Calculated properties

Compound; Space group; Case; Functional; Remark; Result
Ge dangling bond (backed by two Si and one Ge) with added H near the interface of SiO2 on relaxed Si0.75Ge0.25(001); -; 1.4 Å into the Si0.75Ge0.25 from interface 1; r²SCAN; "one site in one model; a lower structure may be missing; the same calculation in HSE06 missed its lab check"; "binding energy Eb referenced to an isolated H atom, positive for a bound state, with the defect charge unchanged at 0 3.08 eV; binding energy with respect to free atomic hydrogen (positive if favorable) for a Fermi level at the Si0.75Ge0.25 valence band edge 3.08 eV; energy released on binding a free H atom with the Fermi level in the middle of the Si0.75Ge0.25 band gap 3.08 eV; binding energy relative to an isolated H atom with the Fermi level at the conduction band minimum of Si0.75Ge0.25 (positive = bound) 2.95 eV"
gaseous AsClBr2; -; name: dibromochloroarsine; binary-encounter-Bethe (BEB) theory on Hartree-Fock orbitals with an ωB97M-V threshold; not checked against measurements; "12 eV total electron ionisation (EI) cross-section 0.411 Å²; 15 eV total electron ionisation (EI) cross-section 2.38 Å²; 20 eV total electron ionisation (EI) cross-section 6.11 Å²; 30 eV total electron ionisation (EI) cross-section 10.6 Å²; 50 eV total electron ionisation (EI) cross-section 13.8 Å²; 70 eV total electron ionisation (EI) cross-section 14.1 Å²"
the gas-phase ion-pair formation e⁻ + W(NtBu)(NMe2) → W(NtBu)⁺ + NMe2⁻ + e⁻; -; -; ωB97M-V//ωB97X-D3(BJ); "not checked against measurements; a ground state's spin is unsure"; Eth (thermochemical, 0 K) 9.61 eV
(2×1) phase of Cl-capped Si(001); -; "reaction BH3(g) + Cl* → BH2* + HCl(g) (exchange with a surface group; the two bonds swap partners) at a surface Si atom, 2.36 nm² cell"; HSE06-D3(BJ)//r2SCAN+rVV10; its k-points omit Γ, so the gap may be too wide; position of the reacted slab's lowest empty electronic state relative to E_vac after release of any product gas -4.34 eV
InGaZnO4; P2/m; Al on Zn's site, Ga and Zn ordered in rows, charge +1, atom: O with 1 Al at 1.83 Å and 2 Ga at 1.96 to 1.97 Å, 1.8 Å from the defect; HSE06 ΔSCF on r2SCAN geometries; such values missed their lab check; "O 1s BE shift referenced to the same crystallographic site in the pristine host 0.79 eV; O 1s XPS chemical shift vs. the mean of all oxygen sites in the defect-free crystal 1.06 eV"
gaseous GaH(OiPr)⁺; -; singlet, cation of: hydrido(isopropoxo)gallium; ωB97X-D3(BJ); -; "Hirshfeld charge q(Ga) 0.88 e; Hirshfeld charge of the monatomic H ligand on the Ga center 0.02 e; Hirshfeld charge q(OiPr) 0.10 e"
interstitial hydrogen near the Si(001)/SiO2 interface (model 3); -; 5.6 Å into the amorphous SiO2 from interface 1, bonded to 1 O at charge +1, bonded to 1 Si at charge -1; TASK; "one site in one model; shallow levels aren't counted; its depth differs with its charge"; "equilibrium trap charge state with EF at Ev of Si 1 e; equilibrium charge state at EF = EC in Si -1 e"
[NbOF2(OH)3]²⁻ in aqueous solution; -; octahedral, singlet; ωB97M-V/SMD//B3LYP-D4 with no outer waters; -; "smallest Nb–F Wiberg bond index (WBI) 0.35; maximum Nb–F Wiberg bond index 0.50; Wiberg index of the niobium–oxo bond 1.68; lowest Nb–OH WBI 0.67; highest Wiberg bond index (WBI) between Nb and a hydroxide ligand 0.69"
amorphous mixed oxide of indium, gallium and zinc in the atomic proportions 5:1:6; -; Zn atom (bonded to 5 O at 1.93 to 2.29 Å), defect-free, quenched sample 2; r2SCAN with semicore states; "such values missed their lab check; a learned potential made the glass"; C_Q(⁶⁷Zn) 18.7 MHz
free-standing 2H-MoTe2 ML with Ti at one Mo site and an H atom adsorbed beside it; -; -; HSE06; "the same atoms are lower as another defect; such sites, shapes and spins missed their lab check"; "shortest H–Ti bond length, charge state -1 1.84 Å; net Bader charge of H in the -1 charge state -0.25 e"
interstitial H in amorphous In-Zn oxide (In:Zn = 2:1); -; -; HSE06; "a learned potential made the glass; not checked against measurements; some of its traps are shallow in r2SCAN, and may ionise in a larger cell"; s.d. over sites of ΔE(hydride → OH next to two trapped electrons) for q = -1 0.58 eV
tantalum hemicarbide; No. 164; cobalt replacing carbon (Co_C); r²SCAN; not checked against measurements; defect formation energy of dissolved Co, carbon chemical potential from diamond, Co from its bulk 6.08 eV
ZnO (P63mc) with Sb on 6.25% of the Zn sites (2.6×10²¹ cm⁻³); -; periodic array of neutral dopants, at the undoped r2SCAN lattice, site symmetry 1, no spin-orbit coupling; LAK on r2SCAN geometries; "not checked against measurements; another form is close in energy, and other methods may prefer it"; "Bloch spectral weight of the unfolded band at the Fermi level EF 66 %; projection of the band onto Sb atoms at the Fermi surface 12 %; contribution of the replaced host atom to the band at the Fermi surface before doping 2.7 %"
Se-site As in free-standing 2H-MoSe2 single layer; -; -; HSE06; such sites, shapes and spins missed their lab check; "shortest As–Mo bond length, charge state +1 2.56 Å; net Bader charge of As in the +1 charge state -0.24 e; total spin moment, charge state 0 1 Bohr magnetons; shortest As–Mo bond length, charge state 0 2.53 Å; net Bader charge of As in the 0 charge state -0.29 e; total spin moment, charge state -1 0.0 Bohr magnetons"
interstitial H in amorphous In-Ga-Zn oxide (In:Ga:Zn = 2:1:1); -; charge -1, with H bonded to In at 1.84 Å, In at 2.42 Å, and 2.73 Å from the nearest O; r²SCAN; "a learned potential made the glass; this method's wavenumbers just missed their lab check"; "wavenumber of the stiffest harmonic H mode 1298 cm^-1; H Bader charge -0.43 e"
wurtzite GaN with Mg on 4.17% of the cation sites and O on 4.17% of the anion sites; -; stress-free, one quasi-random Ga46Mg2N46O2 cell; LDA; not checked against measurements; "cell parameter a 3.159 Å; c-axis lattice parameter 5.143 Å"